| Crystal | Symmetry | Method | Result |
|---|---|---|---|
| monoclinic Bi2PdZrO6 | C2, No. 5 | r2SCAN | single-crystal elastic constant C44 77.1 GPa; single-crystal elastic constant C55 30.8 GPa; single-crystal elastic constant C66 46.0 GPa; single-crystal elastic constant C15 3.0 GPa; single-crystal elastic constant C25 12.0 GPa; single-crystal elastic constant C35 36.3 GPa |
| Cu2InGaS4 | I-4 | r2SCAN | single-crystal elastic constant C16 -0.7 GPa |
| rhombohedral Ni2MnFe3(PO4)6 | R3, No. 146 | r²SCAN+U | single-crystal elastic constant C11 233 GPa; single-crystal elastic constant C12 107 GPa; single-crystal elastic constant C13 82.9 GPa; single-crystal elastic constant C33 203 GPa; single-crystal elastic constant C44 47.1 GPa; single-crystal elastic constant C14 0.5 GPa |
| tetragonal ZrVP | P4/nmm, No. 129 | r2SCAN | single-crystal elastic constant C11 234 GPa; single-crystal elastic constant C12 207 GPa; single-crystal elastic constant C13 106 GPa; single-crystal elastic constant C33 336 GPa; single-crystal elastic constant C44 113 GPa; single-crystal elastic constant C66 176 GPa |
| BaV2O6 | P21/c | r2SCAN | single-crystal elastic constant C44 55.3 GPa; single-crystal elastic constant C55 27.1 GPa; single-crystal elastic constant C66 65.0 GPa; single-crystal elastic constant C15 8.2 GPa; single-crystal elastic constant C25 -11.0 GPa; single-crystal elastic constant C35 -10.9 GPa |
| monoclinic Zr6As2S | C2/m, No. 12 | r2SCAN | single-crystal elastic constant C44 78.3 GPa; single-crystal elastic constant C55 62.4 GPa; single-crystal elastic constant C66 95.0 GPa; single-crystal elastic constant C15 2.3 GPa; single-crystal elastic constant C25 -0.2 GPa; single-crystal elastic constant C35 -4.9 GPa |
| triclinic Na5Ti2Si2O9(PO4) | P-1, No. 2 | r2SCAN | single-crystal elastic constant C45 -0.8 GPa; single-crystal elastic constant C46 -1.0 GPa; single-crystal elastic constant C56 2.4 GPa |
| AgNbS3 | P-1 | r²SCAN+rVV10 | single-crystal elastic constant C45 -2.3 GPa; single-crystal elastic constant C46 1.1 GPa; single-crystal elastic constant C56 0.8 GPa |
| orthorhombic Zr2NiPd | Amm2, No. 38 | r2SCAN | single-crystal elastic constant C44 11.0 GPa; single-crystal elastic constant C55 76.7 GPa; single-crystal elastic constant C66 68.8 GPa |
| tetragonal NaLi2TaSe4 | P-42m, No. 111 | r²SCAN+rVV10 | single-crystal elastic constant C11 26.3 GPa; single-crystal elastic constant C12 1.5 GPa; single-crystal elastic constant C13 1.8 GPa; single-crystal elastic constant C33 25.4 GPa; single-crystal elastic constant C44 0.7 GPa; single-crystal elastic constant C66 2.7 GPa |
| C14H32Gd2O28 | P-1 | r²SCAN+rVV10 | single-crystal elastic constant C11 63.3 GPa; single-crystal elastic constant C12 21.0 GPa; single-crystal elastic constant C13 22.5 GPa; single-crystal elastic constant C22 48.0 GPa; single-crystal elastic constant C23 26.2 GPa; single-crystal elastic constant C33 76.4 GPa |
| monoclinic TlCr5S8 | C2/m, No. 12 | r2SCAN | single-crystal elastic constant C44 38.7 GPa; single-crystal elastic constant C55 35.3 GPa; single-crystal elastic constant C66 39.8 GPa; single-crystal elastic constant C15 5.1 GPa; single-crystal elastic constant C25 8.3 GPa; single-crystal elastic constant C35 15.8 GPa |
| monoclinic ZrAg9 | C2/m, No. 12 | r2SCAN | single-crystal elastic constant C46 4.1 GPa |
| UN2 | Fm-3m | r2SCAN | single-crystal elastic constant C11 529 GPa; single-crystal elastic constant C12 141 GPa; single-crystal elastic constant C44 64.5 GPa |
| CoRu4Ir | Amm2 | r2SCAN | single-crystal elastic constant C44 179 GPa; single-crystal elastic constant C55 132 GPa; single-crystal elastic constant C66 150 GPa |
| trigonal SrMoSbO6 | P-31c, No. 163 | r²SCAN+U | single-crystal elastic constant C11 227 GPa; single-crystal elastic constant C12 126 GPa; single-crystal elastic constant C13 49.8 GPa; single-crystal elastic constant C33 95.4 GPa; single-crystal elastic constant C44 34.6 GPa; single-crystal elastic constant C15 16.3 GPa |